First-principles data

Crystal, Case, Method, Remark, Result
"hydroxylated α-cristobalite SiO2(101) (single silanols, 4.9 OH/nm²)", "band of the O-C stretch of CH3 bonded to O (mixed with the bend of OH bonded to Hf and Si; the lower in wavenumber of 2 such; one mode per cell) at the reacting site after the step O-Hf(OMe)3* + H2S → O-Hf(OMe)2(SH)* + MeOH (earlier: Hf(OMe)4 monomer binds at O-H and loses OMe as MeOH), slab model with a cell area of 1.6 nm²", r2SCAN+rVV10, the product may have lower forms, average bond length for the stretching mode 1.417 Å; Cartesian spring constant between the bonded atoms along the internuclear axis 20.8 eV/Å²; weight of the assigned motion in the band 60 %
hydrogen-terminated silicon (100)-(2×1) with one hydrogen atom at each end of every dimer, "band of the symmetric C-H stretch of CH3 bonded to O (one mode per cell) at the reacting site after the step Si-H* + Hf(MeCp)2Me(OMe) → Si-Hf(MeCp)2(OMe)* + CH4, slab model with a cell area of 1.2 nm²", r2SCAN+rVV10, the product may have lower forms, average bond length for the stretching mode 1.099 Å; Cartesian spring constant between the bonded atoms along the internuclear axis 28.0 eV/Å²
β-Si3N4(0001) with NH2 and NH coverages of 6.0 and 6.0 nm⁻², "band of the antisymmetric N-H stretch of weakly hydrogen-bonded NH2 bonded to Si (3 modes per cell) at the reacting site before the step N-H* + RuCp2 → N-Ru(C5H5)* + CpH, slab model with a cell area of 1.5 nm²", r2SCAN+rVV10, -, average bond length for the stretching mode 1.011 Å; Cartesian spring constant between the bonded atoms along the internuclear axis 41.8 eV/Å²; hydrogen-bonding distance r(H···N) 2.24 Å